First-principles data

When KLa₂NbO₆ (space group C2/m, #12) (ε_biax = +1.5% in the (010) plane) is calculated with HSE06 hybrid DFT, the a-axis lattice constant is 12.94 angstrom, the b-axis lattice constant is 5.741 angstrom, the lattice parameter c is 9.037 angstrom, the D_calc is 5.211 g/cc, the mean NN distance is 2.131 angstrom and the minimum distance from La to its nearest neighbors is 2.348 angstrom. We ran r2SCAN meta-GGA on RbPbTlBr6 (space group P312) (-0.75% biaxial strain in the (11-20) plane) and found that its a-axis lattice constant is 7.552 angstrom, its lattice parameter c is 7.270 angstrom, its D_calc is 4.480 g/cc, its mean NN distance is 2.881 angstrom, its minimum distance from Tl to its nearest neighbors is 2.777 angstrom and its longest Tl–neighbour distance in the first coordination sphere is 2.782 angstrom. We ran DFT (PBEsol) on HgN2 (space group C2/m) and found that its a-axis lattice constant is 3.398 angstrom, its b-axis lattice constant is 5.747 angstrom, its lattice parameter c is 7.714 angstrom, its D_calc is 5.054 g/cc, its mean NN distance is 1.851 angstrom and its ∠(a, c) of the conventional cell is 94.20 degrees. When PbSn₂HgTe₄ (space group P2/m, #10) is calculated with r2SCAN meta-GGA, the a-axis lattice constant is 7.781 angstrom, the b-axis lattice constant is 4.472 angstrom, the lattice parameter c is 7.815 angstrom, the D_calc is 7.523 g/cc, the mean NN distance is 3.142 angstrom and the ∠(a, c) of the conventional cell is 110.3 degrees.